non-crystalline In-Zn oxide of metal composition In:Zn = 1:3, Zn atom (bonded to 4 O; 3.35 Å from the defect) at an O vacancy holding one H (charge +1; as H on metal; the missing O was bonded to 2 In and 1 Zn; nearest metals Zn at 1.8 Å, In at 2.1 Å, Zn at 2.7 Å, In at 2.7 Å and Zn at 2.9 Å) by DFT (r2SCAN) (remark: not checked against measurements; a learned potential made the glass; includes a lasting rearrangement of the glass; without the cell's charged background, about 0.2 eV higher per unit of positive charge; with the core hole its sign may differ) => Zn 1s binding energy shift in the initial-state approximation, relative to the Zn mean in the pristine film 0.37 eV, initial-state Zn 1s core-level binding energy shift relative to the same atom in the defect-free structure -0.09 eV
amorphous InGaZnO4 (a-InGaZnO4), Zn atom (neighbours O at 1.84, 1.87 and 1.96 Å; nearest metal Ga at 3.05 Å; 2.42 Å from the defect) at an O vacancy (charge +2; the missing O was bonded to 2 In and 1 Zn; nearest metals In at 1.9 Å, In at 2.3 Å, Zn at 2.4 Å, Ga at 3.4 Å and Ga at 3.5 Å) by DFT (r2SCAN) (remark: not checked against measurements; a learned potential made the glass; includes a lasting rearrangement of the glass; without the cell's charged background, about 0.2 eV higher per unit of positive charge; with the core hole its sign may differ) => Zn 1s binding energy shift in the initial-state approximation, relative to the Zn mean in the pristine film 0.81 eV, initial-state Zn 1s core-level binding energy shift relative to the same atom in the defect-free structure 1.23 eV
amorphous multicomponent oxide with In, Ga and Zn cations in a mole ratio of 2:1:3, Zn atom (bonded to 5 O; 3.53 Å from the defect) at an O vacancy (charge 0; the missing O was bonded to 1 In, 1 Ga and 2 Zn; nearest metals Zn at 1.7 Å, In at 1.7 Å, Ga at 2.0 Å, Zn at 2.4 Å and Zn at 3.5 Å) by DFT (r2SCAN) (remark: not checked against measurements; a learned potential made the glass; it may ionize in a larger cell; includes a lasting rearrangement of the glass; with the core hole its sign may differ) => Zn 1s binding energy shift in the initial-state approximation, relative to the Zn mean in the pristine film 0.12 eV, initial-state Zn 1s core-level binding energy shift relative to the same atom in the defect-free structure -0.09 eV
non-crystalline Ga-Zn oxide of metal composition Ga:Zn = 1:5, Zn atom (bonded to 3 O; 3.86 Å from the defect) at an O vacancy holding one H (charge -1; as H on metal; the missing O was bonded to 4 Zn; nearest metals Zn at 1.7 Å, Zn at 2.1 Å, Zn at 2.2 Å, Zn at 2.7 Å and Ga at 3.1 Å) by DFT (r2SCAN) (remark: not checked against measurements; a learned potential made the glass; it may ionize in a larger cell; metals trap two of the electrons, and in HSE06 such forms are almost never as stable as charge +1; without the cell's charged background, about 0.2 eV higher per unit of positive charge; with the core hole its sign may differ) => Zn 1s binding energy shift in the initial-state approximation, relative to the Zn mean in the pristine film 0.58 eV, initial-state Zn 1s core-level binding energy shift relative to the same atom in the defect-free structure -0.45 eV
amorphous multicomponent oxide with In, Ga and Zn cations in a mole ratio of 1:1:4, Zn atom (bonded to 4 O; 2.64 Å from the defect) at interstitial H (charge -1; as a hydroxyl; nearest metals Ga at 2.5 Å, Zn at 2.6 Å, Zn at 2.6 Å, In at 2.6 Å and Zn at 2.7 Å) by DFT (r2SCAN) (remark: not checked against measurements; a learned potential made the glass; it may ionize in a larger cell; metals trap two of the electrons, and in HSE06 such forms are almost never as stable as charge +1; without the cell's charged background, about 0.2 eV higher per unit of positive charge; with the core hole its sign may differ) => Zn 1s binding energy shift in the initial-state approximation, relative to the Zn mean in the pristine film 0.38 eV, initial-state Zn 1s core-level binding energy shift relative to the same atom in the defect-free structure -0.10 eV
amorphous In-Ga-Zn oxide (In:Ga:Zn = 1:3:2), Zn atom (bonded to 5 O; 3.60 Å from the defect) at an O vacancy holding one H (charge -1; as H on metal; the missing O was bonded to 2 Ga and 1 Zn; nearest metals Zn at 1.2 Å, Ga at 1.8 Å, Ga at 2.2 Å, Zn at 3.1 Å and Zn at 3.6 Å) by DFT (r2SCAN) (remark: not checked against measurements; a learned potential made the glass; metals trap two of the electrons, and in HSE06 such forms are almost never as stable as charge +1; includes a lasting rearrangement of the glass; without the cell's charged background, about 0.2 eV higher per unit of positive charge; with the core hole its sign may differ) => Zn 1s binding energy shift in the initial-state approximation, relative to the Zn mean in the pristine film 0.35 eV, initial-state Zn 1s core-level binding energy shift relative to the same atom in the defect-free structure -0.02 eV